Q: What does WC give for Se substituting for Br in RbBr (space group P4/mmm) (under +1% of biaxial strain in the (001) plane, 25% Se)?
A: The net spin moment of the cell is 1 μB and the largest spin moment on one atom is 0.812 μB.

Q: What does Stillinger-Weber (force field) give for rhombohedral Cd5S3Se2 (space group R3m)?
A: The volume is 25.9 Å³/atom.

Task: estimate the MACE-MPA-0 (machine-learned potential) result for monoclinic Ta2Se4S (space group Cm) (remark: doubtful: it includes the strain energy of another functional's geometry).
Answer: energy of mixing from Ta2S5 and Ta2Se5 in the C2/m structure 3.421 meV/atom

Q: What does PBE give for orthorhombic Zr3TiN2 (space group Amm2)?
A: The density of states within about 0.2 eV of the Fermi level is 0.522 states/eV per atom.